Q: What does RPBE//rev-vdW-DF2 give for SiF$_{3}$(ads) → SiF$_{2}$(ads) + F(ads) on Si-terminated NiSi$_{2}$(111)?
A: The activation barrier relative to the adsorbed reactant is 1.18 eV.

Task: estimate the optB88-vdW//rev-vdW-DF2 result for SiF(CH$_{3}$)$_{2}$* dissociation into SiFCH$_{3}$* and CH$_{3}$* on Mo(110) (remark: the same calculation in rev-vdW-DF2 missed its lab check).
Answer: activation barrier relative to the adsorbed reactant 0.56 eV

Q: What does r2SCAN+rVV10//rev-vdW-DF2 give for the decomposition of surface-bound Al(CH$_{3}$)$_{3}$Cl to surface-bound Al(CH$_{3}$)$_{3}$ and chlorine adatom on Cu(111) (remark: the same calculation in rev-vdW-DF2 missed its lab check; only an estimate, as no saddle converged)?
A: The activation barrier relative to the adsorbed reactant is 0.21 eV.

Q: What does rev-vdW-DF2 give for CH$_{3}$(ads) → CH$_{2}$(ads) + H(ads) on IrAl(110) with mixed Al/Ir termination (remark: this method missed its lab check)?
A: The activation barrier relative to the adsorbed reactant is 0.48 eV.